First-principles data

According to PBEsol (partly with r2SCAN force constants) + T-matrix and Boltzmann transport, Co on Sn's site in rutile SnO2 (P42/mnm) (neutral, 1 unpaired electron, 1e20 defects/cm³, 300 K, relaxation-time approximation) (remark: the same calculation in r2SCAN missed its lab check; leaves out scattering by the defect's spin or reorientation; sensitive to a small gap between the defect's levels) has a frequency below which phonons contribute 50% of κ_L of 2.6 THz and a MFP at the 50% point of the phonon thermal conductivity accumulation function of 69 nm.
According to r2SCAN + T-matrix and Boltzmann transport, Si-site Cd (CdSi) in 4H-carborundum (P6_3mc, #186) (4H phase, Si h site, +1 charge state with 3 unpaired electrons, 1×10²⁰ defects per cm³, without scattering by free carriers, at 300 K in the relaxation time approximation) (remark: this method missed its lab check on dopants that give free carriers; the defect's scattering is probably a little low; leaves out scattering by the defect's spin or reorientation) has a frequency below which phonons contribute 50% of κ_L of 2.7 THz and a MFP at the 50% point of the phonon thermal conductivity accumulation function of 360 nm.
According to PBEsol (partly with r2SCAN force constants) + T-matrix and Boltzmann transport, Al-site Ru (RuAl) in 2H-aluminium nitride (within the relaxation time approximation at 300 K, 1 × 10^20 defects per cm^3, each with charge -2 and 3 unpaired electrons, no scattering by free carriers) (remark: the same calculation in r2SCAN missed its lab check on dopants that give free carriers; the defect's scattering is probably a little low; leaves out scattering by the defect's spin or reorientation) has a frequency below which phonons contribute 50% of κ_L of 4.8 THz and a MFP at the 50% point of the phonon thermal conductivity accumulation function of 76 nm.
According to r2SCAN + T-matrix and Boltzmann transport, Cl on P's site in zinc-blende InP (F-43m) (neutral, Cl relaxed off the site, like an interstitial beside a vacancy, 1e20 defects/cm³, 300 K, relaxation-time approximation) (remark: this method missed its lab check; rough, as an atom is too loosely held to be harmonic) has a frequency below which phonons contribute 50% of κ_L of 0.75 THz and a MFP at the 50% point of the phonon thermal conductivity accumulation function of 390 nm.
At the r2SCAN + T-matrix and Boltzmann transport level, interstitial Fe in diamond-cubic Ge (Fd-3m) (neutral, 2 unpaired electrons, 1e20 defects/cm³, 300 K, relaxation-time approximation) (remark: this method missed its lab check; leaves out scattering by the defect's spin or reorientation; sensitive to a small gap between the defect's levels) shows a frequency below which phonons contribute 50% of κ_L of 1.1 THz and a MFP at the 50% point of the phonon thermal conductivity accumulation function of 660 nm.
At the HSE06 (partly with r2SCAN force constants) + T-matrix and Boltzmann transport level, B-site Fe (FeB) in cubic boron nitride (within the relaxation time approximation at 300 K, 1 × 10^20 defects per cm^3, each with charge -2 and 3 unpaired electrons, no scattering by free carriers) (remark: the same calculation in r2SCAN missed its lab check on dopants that give free carriers; the defect's scattering is probably a little low; leaves out scattering by the defect's spin or reorientation; from a small supercell, whose images affect the defect strongly) shows a frequency below which phonons contribute 50% of κ_L of 9.1 THz and a MFP at the 50% point of the phonon thermal conductivity accumulation function of 130 nm.